Calculated properties

According to DFT-r2SCAN, a substitutional fluorine impurity at the nitrogen site complexed with hydrogen at an interstitial site in wurtzite GaN in No. 186 (net charge +1 e) (remark: such values missed their lab check, which had only other elements) has an initial-state Ga 2p BE shift vs. pristine bulk (one atom, 1.9 Å from defect center) of 0.84 eV, an initial-state Ga 2p BE shift vs. pristine bulk (one atom, 2.1 Å from defect center) of 0.77 eV, an initial-state Ga 2p core-level binding-energy shift relative to the perfect crystal, averaged over 2 atoms 2.4 Å from the defect center of 0.88 eV, an initial-state Ga 2p BE shift vs. pristine bulk (one atom, 3.1 Å from defect center) of 0.44 eV and an initial-state Ga 2p BE shift vs. pristine bulk (one atom, 3.5 Å from defect center) of 0.31 eV.